As measured, undoped AlSb (F-43m) has a band gap of 1.58 eV (indirect). HSE06 gives a platinum-on-aluminum substitution in zinc blende AlSb (1/27 substitution) (remark: doubtful) a computed width of the largest electronic gap close to EF of 0.607 eV, a total magnetic moment per cell of 3 μB and a max. atomic spin moment ms of 0.607 μB.